Computed values

* non-crystalline InGaZnO4 formed by cooling at 3 kelvin per picosecond, O atom (neighbours Zn at 1.88 Å (which has 3 O), In at 2.10 Å (5 O), In at 2.17 Å (4 O); 4.32 Å from the defect) at an O vacancy holding one H (charge 0; as H on metal; the missing O was bonded to 1 In, 1 Ga and 1 Zn; nearest metals Zn at 1.7 Å, In at 2.0 Å, Ga at 2.4 Å, Ga at 3.4 Å and Ga at 3.6 Å): r2SCAN (remark: a learned potential made the glass; this form is never the stable one in HSE06) net s spin on the atom (in its PAW sphere) 0.008 electrons, net p spin on the atom (in its PAW sphere) 0.073 electrons
* amorphous Ga-Zn mixed oxide with a molar Ga-to-Zn ratio of 1:1, Zn atom (neighbours O at 1.88, 1.94 and 1.95 Å; nearest metal Zn at 2.82 Å; 2.14 Å from the defect) at an O vacancy (charge +1; the missing O was bonded to 4 Zn; nearest metals Zn at 1.9 Å, Zn at 1.9 Å, Zn at 2.1 Å, Zn at 2.8 Å and Ga at 3.3 Å): HSE06 on r2SCAN geometries (remark: a learned potential made the glass; this form is never the stable one in HSE06) net s spin on the atom (in its PAW sphere) 0.005 electrons, net p spin on the atom (in its PAW sphere) 0.006 electrons, net d spin on the atom (in its PAW sphere) 0.009 electrons
* amorphous In-Ga-Zn oxide (In:Ga:Zn = 1:3:6), In atom (neighbours O at 2.09, 2.11, 2.13, 2.16 and 2.27 Å; nearest metal Ga at 2.94 Å; 3.9 Å from the defect) at an O vacancy (charge +1; the missing O was bonded to 2 Ga and 1 Zn; nearest metals Ga at 1.5 Å, Ga at 1.6 Å, Zn at 3.0 Å, Zn at 3.1 Å and Zn at 3.5 Å): HSE06 on r2SCAN geometries (remark: a learned potential made the glass; this form is never the stable one in HSE06) net s spin on the atom (in its PAW sphere) 0.005 electrons, net p spin on the atom (in its PAW sphere) 0.002 electrons, net d spin on the atom (in its PAW sphere) 0.001 electrons
* amorphous oxide with a metal composition of In:Ga:Zn = 1:1:2, Zn atom (neighbours O at 1.87, 1.99, 2.02 and 2.03 Å; nearest metal Zn at 2.95 Å; 4.84 Å from the defect) at an O vacancy holding one H (charge 0; as H on metal; the missing O was bonded to 2 Ga and 1 Zn; nearest metals In at 1.9 Å, Zn at 2.2 Å, Ga at 2.7 Å, In at 3.0 Å and Ga at 3.1 Å): HSE06 on r2SCAN geometries (remark: a learned potential made the glass; it may ionize in a larger cell; this form is never the stable one in HSE06) net s spin on the atom (in its PAW sphere) 0.004 electrons, net p spin on the atom (in its PAW sphere) 0.004 electrons, net d spin on the atom (in its PAW sphere) 0.002 electrons
* amorphous oxide with a metal composition of In:Ga:Zn = 1:3:2, Ga atom (neighbours O at 1.81, 1.83, 1.87 and 1.90 Å; nearest metal Zn at 3.04 Å; 4.14 Å from the defect) at an O vacancy (charge +1; the missing O was bonded to 1 In, 1 Ga and 1 Zn; nearest metals Ga at 1.7 Å, Zn at 2.0 Å, In at 2.5 Å, Ga at 3.1 Å and In at 3.4 Å): LAK on r2SCAN geometries (remark: a learned potential made the glass; this form is never the stable one in HSE06) net s spin on the atom (in its PAW sphere) 0.003 electrons, net p spin on the atom (in its PAW sphere) 0.005 electrons, net d spin on the atom (in its PAW sphere) 0.002 electrons
* amorphous oxide with a metal composition of In:Ga:Zn = 1:1:4, Zn atom (neighbours O at 1.90, 1.97, 2.05 and 2.06 Å; H at 1.78 Å; nearest metal Zn at 2.96 Å; 1.78 Å from the defect) at interstitial H (charge 0; as H on metal; nearest metals Zn at 1.8 Å, Zn at 1.8 Å, Ga at 3.1 Å, In at 3.1 Å and Zn at 3.2 Å): LAK on r2SCAN geometries (remark: a learned potential made the glass; the structure isn't a minimum in HSE06; this form is never the stable one in HSE06) net s spin on the atom (in its PAW sphere) -0.013 electrons, net p spin on the atom (in its PAW sphere) -0.001 electrons, net d spin on the atom (in its PAW sphere) 0.079 electrons
* amorphous Ga2O3, Ga atom (neighbours O at 1.89, 1.90, 2.00, 2.01 and 2.06 Å; nearest metal Ga at 2.96 Å; 2.02 Å from the defect) at an O vacancy (charge +1; the missing O was bonded to 3 Ga; nearest metals Ga at 1.7 Å, Ga at 1.9 Å, Ga at 2.0 Å, Ga at 3.1 Å and Ga at 3.4 Å): HSE06 on r2SCAN geometries (remark: a learned potential made the glass; this form is never the stable one in HSE06) net s spin on the atom (in its PAW sphere) 0.007 electrons, net p spin on the atom (in its PAW sphere) 0.007 electrons, net d spin on the atom (in its PAW sphere) 0.005 electrons
* amorphous oxide with a metal composition of In:Ga:Zn = 5:1:6, Ga atom (neighbours O at 1.82, 1.84 and 1.95 Å; nearest metal Zn at 2.69 Å; 2.47 Å from the defect) with the most spin in its sphere at an O vacancy holding one H (charge 0; as H on metal; the missing O was bonded to 3 In and 1 Ga; nearest metals In at 2.2 Å, Ga at 2.5 Å, In at 2.7 Å, In at 2.9 Å and Zn at 3.4 Å): r2SCAN (remark: a learned potential made the glass; it may ionize in a larger cell; this form is never the stable one in HSE06) net s spin on the atom (in its PAW sphere) 0.062 electrons, net p spin on the atom (in its PAW sphere) 0.073 electrons, net d spin on the atom (in its PAW sphere) 0.017 electrons
* amorphous oxide with a metal composition of In:Ga:Zn = 1:4:1, O atom (neighbours Ga at 1.82 Å (which has 3 O), Zn at 1.94 Å (4 O), In at 2.14 Å (6 O); 2.84 Å from the defect) at an O vacancy (charge +1; the missing O was bonded to 3 Ga; nearest metals Ga at 1.7 Å, Ga at 2.0 Å, Ga at 2.1 Å, Ga at 2.8 Å and Ga at 3.4 Å): r2SCAN (remark: a learned potential made the glass; this form is never the stable one in HSE06) net s spin on the atom (in its PAW sphere) 0.006 electrons, net p spin on the atom (in its PAW sphere) 0.049 electrons
* amorphous Ga-Zn mixed oxide with a molar Ga-to-Zn ratio of 5:1, O atom (neighbours Ga at 1.89 Å (which has 5 O), Ga at 1.91 Å (3 O), Ga at 2.02 Å (5 O), Zn at 2.39 Å (5 O); 2.32 Å from the defect) at an O vacancy (charge +1; the missing O was bonded to 3 Ga; nearest metals Ga at 1.6 Å, Ga at 2.7 Å, Ga at 2.8 Å, Ga at 3.1 Å and Ga at 3.4 Å): LAK on r2SCAN geometries (remark: a learned potential made the glass; this form is never the stable one in HSE06) net s spin on the atom (in its PAW sphere) 0.007 electrons, net p spin on the atom (in its PAW sphere) 0.053 electrons
* amorphous Ga-Zn mixed oxide with a molar Ga-to-Zn ratio of 1:5, O atom (neighbours Zn at 1.94 Å (which has 3 O), Zn at 2.01 Å (5 O), Zn at 2.01 Å (4 O), Zn at 2.06 Å (4 O); 2.79 Å from the defect) at an O vacancy (charge +1; the missing O was bonded to 4 Zn; nearest metals Zn at 1.8 Å, Zn at 1.9 Å, Zn at 2.4 Å, Zn at 3.0 Å and Zn at 3.1 Å): LAK on r2SCAN geometries (remark: a learned potential made the glass; this form is never the stable one in HSE06) net s spin on the atom (in its PAW sphere) 0.004 electrons, net p spin on the atom (in its PAW sphere) 0.047 electrons
* amorphous In-Zn mixed oxide with a molar In-to-Zn ratio of 1:1, In atom (neighbours O at 2.21, 2.27, 2.27, 2.29, 2.30, 2.33 and 2.34 Å; nearest metal Zn at 2.93 Å; 4.65 Å from the defect) at an O vacancy (charge +1; the missing O was bonded to 1 In and 3 Zn; nearest metals In at 1.7 Å, Zn at 2.2 Å, Zn at 2.4 Å, Zn at 2.9 Å and Zn at 3.3 Å): HSE06 on r2SCAN geometries (remark: a learned potential made the glass; it may ionize in a larger cell; this form is never the stable one in HSE06) net s spin on the atom (in its PAW sphere) 0.002 electrons, net p spin on the atom (in its PAW sphere) 0.000 electrons, net d spin on the atom (in its PAW sphere) 0.000 electrons
* amorphous oxide with a metal composition of In:Ga:Zn = 1:2:1, In atom (neighbours O at 2.11, 2.12, 2.16, 2.16 and 2.21 Å; nearest metal Zn at 3.12 Å; 3.65 Å from the defect) at an O vacancy holding one H (charge 0; as H on metal; the missing O was bonded to 3 In and 1 Ga; nearest metals Ga at 2.2 Å, In at 2.4 Å, In at 2.5 Å, In at 2.6 Å and Zn at 3.1 Å): HSE06 on r2SCAN geometries (remark: a learned potential made the glass; it may ionize in a larger cell; this form is never the stable one in HSE06) net s spin on the atom (in its PAW sphere) 0.002 electrons, net p spin on the atom (in its PAW sphere) 0.000 electrons, net d spin on the atom (in its PAW sphere) 0.000 electrons
* amorphous In-Zn mixed oxide with a molar In-to-Zn ratio of 1:3, Zn atom (neighbours O at 1.90, 1.99 and 2.05 Å; nearest metal Zn at 2.66 Å; 2.17 Å from the defect) with the most spin in its sphere at an O vacancy (charge +1; the missing O was bonded to 1 In and 3 Zn; nearest metals Zn at 2.0 Å, Zn at 2.2 Å, In at 2.4 Å, Zn at 2.8 Å and Zn at 3.4 Å): r2SCAN (remark: a learned potential made the glass; it may ionize in a larger cell; this form is never the stable one in HSE06) net s spin on the atom (in its PAW sphere) 0.064 electrons, net p spin on the atom (in its PAW sphere) 0.051 electrons, net d spin on the atom (in its PAW sphere) -0.005 electrons
* amorphous In-Zn mixed oxide with a molar In-to-Zn ratio of 1:2, In atom (neighbours O at 2.07, 2.13, 2.14, 2.16 and 2.31 Å; nearest metal Zn at 3.04 Å; 4.37 Å from the defect) at an O vacancy (charge +1; the missing O was bonded to 3 Zn; nearest metals Zn at 1.7 Å, Zn at 1.8 Å, Zn at 2.1 Å, Zn at 2.9 Å and Zn at 3.2 Å): HSE06 on r2SCAN geometries (remark: a learned potential made the glass; it may ionize in a larger cell; this form is never the stable one in HSE06) net s spin on the atom (in its PAW sphere) 0.003 electrons, net p spin on the atom (in its PAW sphere) 0.001 electrons, net d spin on the atom (in its PAW sphere) 0.000 electrons
* amorphous oxide with a metal composition of In:Ga:Zn = 5:1:3, Zn atom (neighbours O at 1.94, 2.01 and 2.14 Å; nearest metal Ga at 2.87 Å; 2.02 Å from the defect) with the most spin in its sphere at an O vacancy (charge +1; the missing O was bonded to 2 In and 2 Zn; nearest metals Zn at 2.0 Å, Zn at 2.0 Å, In at 2.5 Å, In at 2.7 Å and Zn at 2.8 Å): r2SCAN (remark: a learned potential made the glass; it may ionize in a larger cell; this form is never the stable one in HSE06) net s spin on the atom (in its PAW sphere) 0.080 electrons, net p spin on the atom (in its PAW sphere) 0.050 electrons, net d spin on the atom (in its PAW sphere) -0.002 electrons
* amorphous In-Ga-Zn oxide (In:Ga:Zn = 2:1:3), O atom (neighbours Zn at 1.89 Å (which has 3 O), Zn at 1.91 Å (4 O), Zn at 2.06 Å (4 O), Zn at 2.21 Å (5 O); 5.06 Å from the defect) at an O vacancy (charge +1; the missing O was bonded to 3 In and 1 Zn; nearest metals In at 2.3 Å, In at 2.4 Å, Zn at 2.5 Å, In at 2.8 Å and Ga at 3.0 Å): HSE06 on r2SCAN geometries (remark: a learned potential made the glass; this form is never the stable one in HSE06) net s spin on the atom (in its PAW sphere) 0.003 electrons, net p spin on the atom (in its PAW sphere) 0.057 electrons
* amorphous oxide with a metal composition of In:Ga:Zn = 2:3:1, O atom (neighbours Ga at 1.83 Å (which has 4 O), In at 1.98 Å (5 O), In at 2.13 Å (6 O); 1.99 Å from the defect) at an O vacancy (charge +1; the missing O was bonded to 1 In, 1 Ga and 2 Zn; nearest metals Zn at 1.9 Å, Zn at 1.9 Å, Ga at 2.0 Å, In at 2.4 Å and In at 3.3 Å): LAK on r2SCAN geometries (remark: a learned potential made the glass; the structure isn't a minimum in HSE06; this form is never the stable one in HSE06) net s spin on the atom (in its PAW sphere) 0.003 electrons, net p spin on the atom (in its PAW sphere) 0.052 electrons
* amorphous In-Ga oxide (In:Ga = 3:1), O atom (neighbours In at 2.09 Å (which has 4 O), In at 2.10 Å (5 O), In at 2.27 Å (6 O), In at 2.52 Å (6 O); 2.82 Å from the defect) at an O vacancy (charge +1; the missing O was bonded to 4 In; nearest metals In at 2.0 Å, In at 2.3 Å, In at 2.6 Å, In at 3.4 Å and In at 3.9 Å): LAK on r2SCAN geometries (remark: a learned potential made the glass; it may ionize in a larger cell; this form is never the stable one in HSE06) net s spin on the atom (in its PAW sphere) 0.006 electrons, net p spin on the atom (in its PAW sphere) 0.048 electrons
* amorphous oxide with a metal composition of In:Ga:Zn = 4:1:1, In atom (neighbours O at 2.07, 2.11, 2.13, 2.17, 2.19 and 2.47 Å; nearest metal In at 3.23 Å; 5.08 Å from the defect) at an O vacancy holding one H (charge 0; as H on metal; the missing O was bonded to 3 In and 1 Zn; nearest metals In at 1.9 Å, Ga at 1.9 Å, In at 2.5 Å, In at 3.0 Å and Zn at 3.0 Å): LAK on r2SCAN geometries (remark: a learned potential made the glass; the structure isn't a minimum in HSE06; it may ionize in a larger cell; this form is never the stable one in HSE06) net s spin on the atom (in its PAW sphere) 0.001 electrons, net p spin on the atom (in its PAW sphere) 0.000 electrons, net d spin on the atom (in its PAW sphere) 0.000 electrons
* amorphous In-Ga mixed oxide with a molar In-to-Ga ratio of 1:5, In atom (neighbours O at 2.10, 2.13, 2.14, 2.24 and 2.58 Å; nearest metal Ga at 3.12 Å; 3.55 Å from the defect) with the most spin in its sphere at an O vacancy holding one H (charge 0; as H on metal; the missing O was bonded to 3 Ga; nearest metals Ga at 1.7 Å, Ga at 1.8 Å, Ga at 2.2 Å, Ga at 3.4 Å and Ga at 3.5 Å): r2SCAN (remark: a learned potential made the glass; it may ionize in a larger cell; this form is never the stable one in HSE06) net s spin on the atom (in its PAW sphere) 0.107 electrons, net p spin on the atom (in its PAW sphere) 0.050 electrons, net d spin on the atom (in its PAW sphere) 0.006 electrons